compound, space group, system, method, remark, result, observed
SnGe₃, P3m1, "(112̄0) surface, H-capped slab of thickness 8.3 Å", DFT-PBE, -, ionization energy 4.6 eV, -
GeSn₂N₄, P2₁/m, -, PET-OMat-S (machine-learned potential), -, formation energy 0.2 eV per atom, -
Ti₂GaAl, P4/mmm, "(110) surface, 6.0-Å-thick slab", DFT-PBE, -, work function 4.1 eV, -
Ta2W3Ge2Si8, Fmm2, "Ga substituting for Ge, 25% Ga", r²SCAN+rVV10, -, density of states within about 0.4 eV of the Fermi level 0.242 states/eV per atom, -
TaWS4, Cm, "sheet, 2 layers", rVV10, -, density of states within about 0.2 eV of the Fermi level 0.417 states/eV per atom, -
SnGe₂STe₂, P3m1, -, DFT-PBE, -, lattice constant a 4.191 Å; lattice constant c 10.86 Å; density 5.543 g/cm³; mean distance to the nearest neighbour 2.813 Å; mean distance from S to its 6 nearest neighbours 2.929 Å, -
molybdenum (Mo), -, -, vdW-DF-cx, -, density of states within about 0.4 eV of the Fermi level 0.668 states/eV per atom, -
BaSc4Si3, P4/mmm, -, RPBE, -, density of states within about 0.4 eV of the Fermi level 0.751 states/eV per atom, -
Ga₂TeSe, P6̄m2, "neutral interstitial Se, 32-atom supercell, referenced to the pure elements", DFT (LDA), doubtful: it includes the strain energy of another functional's geometry, formation energy 1.3 eV, -
indium antimonide (InSb), -, "(110) surface, 9.4-Å-thick slab", MACE-MPA-0+D3(BJ) (machine-learned potential), -, surface energy 0.6 J/m², -
TiTaSi₄, P2₁/m, "(010) surface, 7.2-Å-thick slab", rSCAN, doubtful: it includes the strain energy of another functional's geometry, surface energy 1.5 J/m², -
In2Ga2NAs3, Pm, "Sn substituting for Ga (next to 2 N), 25% Sn", DFT-PBE, -, calculated widest gap near the Fermi level 0.467 eV; calculated gap between filled and empty levels 0.000 eV, -
Al₂NP, P3m1, "(112̄0) surface, 6.9-Å-thick slab", DFT-r2SCAN, -, mean distance to the nearest neighbour 1.955 Å; distance between the film's outermost nuclei 6.307 Å; shortest distance between two atoms 1.800 Å, -
Y₂GaInN₄, R3̄m, "(112̄0) surface, 8.4-Å-thick slab", HSEsol, -, electron affinity 2.6 eV, -
Pt₂GeSi, Pmc2₁, with +1% equibiaxial strain parallel to (001) in the ordered crystal's frame, MS2, -, density of states within about 0.4 eV of the Fermi level 0.253 states/eV per atom, -
Bi2Te3, R-3m, "sheet, 1 layer", HSE06+D3(BJ), -, ionization energy 5.7 eV, Bi2Te3 (R-3m): ionisation energy 5.3 eV (photoemission threshold)
palladium monosilicide (PdSi), P2₁3, "(001) surface, 4.9-Å-thick slab", DFT-PBE, -, mean distance to the nearest neighbour 2.486 Å; distance between the film's outermost nuclei 3.027 Å; shortest distance between two atoms 2.467 Å, -
Al6P3As2Sb, C2, "(100) surface, 6.0 Å film", DFT-PBEsol, doubtful: the gap is so narrow that the bands may be crossed or inverted, calculated smallest direct gap 0.039 eV, -
Hf₃Ti₂N₅, C2/m, -, DFT-PBE, -, formation energy -1.7 eV per atom, -
CdCu₃S₄, P3m1, -, DFT-PBEsol, -, density of states within about 0.4 eV of the Fermi level 0.644 states/eV per atom, -
ScTe₂Sb₃Se, R3m, "(112̄0) surface, 8.3-Å-thick slab", r²SCAN+D3(BJ)-ATM, -, electron affinity 4.2 eV, -
GeSi₃O₈, C2, "Ag incorporated on the Si sublattice (site 2 of 2), 1/6 substitution", DFT-PBE, -, substitution energy 11.1 eV, -
Zr₂AlRu₃, P3̄m1, -, MACE-MPA-0 (machine-learned potential), -, shear modulus (Hill average) 100.8 GPa; Young's modulus (Hill average) 258.6 GPa; highest zone-centre vibration of the computed cell 270.6 cm⁻¹; energy of mixing from ZrRu and AlRu in the Pm-3m structure -36.43 meV/atom; Poisson's ratio (Hill average) 0.283; longitudinal speed of sound in a polycrystal 6.170 km/s, -
zirconium trisulfide (ZrS₃), P2₁/m, -, PBE+D3(BJ), -, shear modulus (Hill average) 25.85 GPa; Young's modulus (Hill average) 64.68 GPa; Poisson's ratio (Hill average) 0.251, -
IrNiCu, P3m1, -, DFT-PBE, -, volume 13 Å³ per atom, -
SiGe, I4̄m2, "(100) surface, H-capped slab of thickness 5.9 Å", DFT-r2SCAN, -, ionization energy 4.8 eV, -
monoclinic HfO2, P21/c, "N substituting for O (4-fold site), 12.5% N", SCAN, -, net spin moment of the cell 1 μB; largest spin moment on one atom 0.504 μB, -
RuRh, C2/m, "(001) surface, 8.2-Å-thick slab", DFT-PBEsol, -, surface energy 3.0 J/m², -
MgCoGeO₄, Imma, "Al incorporated on the Ge sublattice, 1/4 substitution", DFT-PBEsol, -, calculated widest gap near the Fermi level 0.573 eV; calculated gap between filled and empty levels 0.000 eV, -
AlB2-type HfB2, P6/mmm, "Ga substituting for B, 1 in 16", DFT-r2SCAN, -, lattice constant a 3.189 Å; lattice constant c 3.509 Å; mean distance from the doped site to its 3 nearest neighbours 1.987 Å; change in volume per atom 4.506 %, -
corundum-type vanadium sesquioxide, -, -, AM05, -, magnetic moment 0.4 μB per atom, -
LaIrSi3, I4mm, "As substituting for Si (5-fold site), 1 in 15", DFT-r2SCAN, -, density of states within about 0.4 eV of the Fermi level 0.293 states/eV per atom, -